With Boltzmann equation in the hybrid HSE06, we obtain for Ag2InGaS4 (space group I-42m) (temperature: 50) an average lattice thermal conductivity at 50 K from the Boltzmann transport equation (HSE06) of 17.86 W m⁻¹ K⁻¹, a lattice thermal conductivity along the least conductive direction at 50 K (BTE, HSE06) of 17.63 W m⁻¹ K⁻¹, a κph anisotropy ratio (max/min, 50 K, HSE06-BTE) of 1.02, a HSE06 mean relative line width of the phonon modes at 50 K from the Peierls-Boltzmann equation of 0.28 % and a relative coherence contribution to the lattice thermal conductivity at 50 K (BTE, HSE06) of 0.11 %.